OFR2 gives Au2GaNi (P4/mmm) a calculated band gap of 0.00 eV.